Computed values

Cs5AgI4 (I4/mmm) by r²SCAN + SOC → r2SCAN gap with the coupling 1.93 eV
MAX-phase Mn2GaC by r²SCAN → log moment slope with log volume 0.70, hydrostatic bulk modulus 164 GPa
monoclinic SrPbHgO2Cl2 (Cm) by r²SCAN shifted to the HSE06 gap → onset of direct absorption at 1 per μm 4.11 eV, theoretical onset above band gap 0.12 eV, onset of direct absorption at 10 per μm 4.69 eV, direct absorption at 589 nm 0.00 per μm, efficiency of an ideal solar cell 0.5 μm thick by direct absorption 0.0 %
monoclinic Li3Ti2V2O8 (C2/m) by r²SCAN+U shifted to the HSE06 gap → theoretical onset above band gap 0.29 eV, onset of direct absorption at 10 per μm 1.69 eV, direct absorption at 589 nm 30 per μm, efficiency of an ideal solar cell 0.5 μm thick by direct absorption 22.7 %